DFT results

| formula | symmetry | system | theory | remark | result |
|---|---|---|---|---|---|
| WMoO$_6$ | Pmma, #51 | sheared by +1.2% between the [100] and [001] axes | PBE | - | energy relative to the unstrained cell 0.314 meV/atom; shear stress 0.572 GPa |
| hcp Li | P63/mmc | +1% uniaxial strain along [11-20] | PET-MAD-S 1.6 (machine-learned potential) | - | energy relative to the unstrained cell 0.136 meV/atom; uniaxial stress, positive in tension 0.177 GPa |
| Li$_4$Cl$_3$Br | Cmmm, #65 | uniaxial [100] strain of -3% | revPBE | - | energy relative to the unstrained cell 2.526 meV/atom; uniaxial stress, positive in tension -1.415 GPa |
| titania-II | Pbcn, #60 | uniaxial [001] strain of +0.8% | MACE-MPA-0 (machine-learned potential) | - | energy relative to the unstrained cell 0.509 meV/atom; uniaxial stress, positive in tension 1.930 GPa |
| 3C-SiC | F-43m | +3% biaxial strain in the (111) plane, other dimensions held | rSCAN | - | energy relative to the unstrained cell 33.79 meV/atom; mean in-plane stress, positive in tension 16.48 GPa |
| Sn$_5$GeSi$_{10}$ | P2, #3 | +1% (100) biaxial strain | GFN1-xTB (tight binding) | - | energy relative to the unstrained cell 1.388 meV/atom; mean in-plane stress, positive in tension 0.895 GPa |
| In$_2$GaAlN$_4$ | P3m1, #156 | under biaxial strain of +1.6% in the (0001) plane, other dimensions fixed | MACE-MPA-0 (machine-learned potential) | - | energy relative to the unstrained cell 5.933 meV/atom; mean in-plane stress, positive in tension 4.276 GPa |
| alpha-gallium(III) oxide | R-3c, #167 | +3% (0001) biaxial strain | PET-MAD-S 1.6 (machine-learned potential) | - | energy relative to the unstrained cell 24.93 meV/atom; mean in-plane stress, positive in tension 13.29 GPa |
| Ge$_3$Si | P3m1, #156 | sheared by +6.75% between the [0001] and [11-20] axes | SCAN | - | energy relative to the unstrained cell 14.60 meV/atom; shear stress 3.152 GPa |
| CuAu-ordered AlGaN2 | P-4m2 | +1% biaxial strain in the (001) plane | PBEsol | - | energy relative to the unstrained cell 1.760 meV/atom; mean in-plane stress, positive in tension 2.535 GPa |
| LiAgSe | P4/nmm, #129 | +1% (001) biaxial strain | revTPSS | - | energy relative to the unstrained cell 0.173 meV/atom; mean in-plane stress, positive in tension 0.813 GPa |
| CoAg | P-6m2, #187 | uniaxial [1-100] strain of -1.2% | EAM (force field) | - | energy relative to the unstrained cell 0.910 meV/atom; uniaxial stress, positive in tension -1.691 GPa |
| Rb$_2$GeS$_3$ | C2/m, #12 | under biaxial strain of +4.5% in the (001) plane, other dimensions fixed | PBEsol | - | energy relative to the unstrained cell 10.41 meV/atom; mean in-plane stress, positive in tension 1.307 GPa |
| SiO2 | Pna21 | -0.8% uniaxial strain along [001] | optB88-vdW | - | energy relative to the unstrained cell 0.177 meV/atom; uniaxial stress, positive in tension -0.568 GPa |
| Mn$_2$FeZnC | P4/mmm, #123 | uniaxial [001] strain of +1.6% | MACE-MPA-0 (machine-learned potential) | - | energy relative to the unstrained cell 2.655 meV/atom; uniaxial stress, positive in tension 4.594 GPa |
| Hf2CN | R-3m | +3% biaxial strain in the (11-20) plane, other dimensions held | PET-MAD-S 1.6 (machine-learned potential) | - | energy relative to the unstrained cell 35.38 meV/atom; mean in-plane stress, positive in tension 15.04 GPa |
| Li$_6$NBr$_3$ | I4/m, #87 | [100] axis strained by -4.5%, remaining dimensions unchanged | PBE | - | energy relative to the unstrained cell 5.177 meV/atom; uniaxial stress, positive in tension -1.960 GPa |
| beta-triniobium octabromide | - | +2% (0001) biaxial strain | SevenNet-l3i5+D3(BJ) (machine-learned potential) | - | energy relative to the unstrained cell 6.903 meV/atom; mean in-plane stress, positive in tension 2.075 GPa |
| Co$_6$PtNi | P-6m2, #187 | uniaxial [0001] strain of +1.6% | SevenNet-l3i5 (machine-learned potential) | - | energy relative to the unstrained cell 3.073 meV/atom; uniaxial stress, positive in tension 5.311 GPa |
| Pb$_2$STe | R-3m, #166 | under biaxial strain of +1% in the (11-20) plane, other dimensions fixed | optB88-vdW | - | energy relative to the unstrained cell 1.979 meV/atom; mean in-plane stress, positive in tension 0.963 GPa |
| NaZnP | P4/nmm, #129 | uniaxial [001] strain of +3% | PET-OMAD-S (machine-learned potential) | - | energy relative to the unstrained cell 2.991 meV/atom; uniaxial stress, positive in tension 1.636 GPa |
| Ge$_2$ZrTiO$_6$ | R3m, #160 | uniaxial [0001] strain of +1.2% | SevenNet-0 (machine-learned potential) | - | energy relative to the unstrained cell 0.536 meV/atom; uniaxial stress, positive in tension 1.009 GPa |
| Lu$_4$AlNbO$_{10}$ | Cc, #9 | -1.2% (100) biaxial strain | SevenNet-l3i5 (machine-learned potential) | - | energy relative to the unstrained cell 1.853 meV/atom; mean in-plane stress, positive in tension -1.753 GPa |
| MgNi$_2$O$_3$ | P-3m1, #164 | under biaxial strain of -3% in the (0001) plane, other dimensions fixed | rigid-ion Morse (force field) | - | energy relative to the unstrained cell 25.36 meV/atom; mean in-plane stress, positive in tension -15.68 GPa |
| ScIn$_3$O$_6$ | R3, #146 | +0.8% (0001) biaxial strain | PBE | - | energy relative to the unstrained cell 1.464 meV/atom; mean in-plane stress, positive in tension 2.396 GPa |
| BiInO$_3$ (bismuth indate) | Pnma, #62 | under biaxial strain of +3% in the (001) plane, other dimensions fixed | PET-OMAD-S+D3(BJ) (machine-learned potential) | - | energy relative to the unstrained cell 23.66 meV/atom; mean in-plane stress, positive in tension 8.624 GPa |
| La3Ag3Si2Ge | P-6 | -1% biaxial strain in the (0001) plane | r2SCAN | - | energy relative to the unstrained cell 1.875 meV/atom; mean in-plane stress, positive in tension -1.172 GPa |
| InGaZnO$_4$ (IGZO) | R3m, #160 | [11-20] axis strained by -3%, remaining dimensions unchanged | PET-MAD-S 1.6 (machine-learned potential) | - | energy relative to the unstrained cell 8.920 meV/atom; uniaxial stress, positive in tension -8.385 GPa |
| FeZn$_{13}$ | C2/m, #12 | +1.6% (001) biaxial strain | PBEsol | doubtful | energy relative to the unstrained cell 3.836 meV/atom |
| ZrTi$_2$NiSi$_4$ | Pm, #6 | sheared by +4.5% between the [100] and [010] axes | PET-OMat-S (machine-learned potential) | - | energy relative to the unstrained cell 5.512 meV/atom; shear stress 2.643 GPa |
| Si$_2$CN$_4$ | Aea2, #41 | -1.2% (001) biaxial strain | PBEsol | - | energy relative to the unstrained cell 4.983 meV/atom; mean in-plane stress, positive in tension -4.561 GPa |
| Fe6CoPt | P4/mmm | +2% biaxial strain in the (001) plane | PET-OMat-S (machine-learned potential) | - | energy relative to the unstrained cell 5.340 meV/atom; mean in-plane stress, positive in tension 3.461 GPa |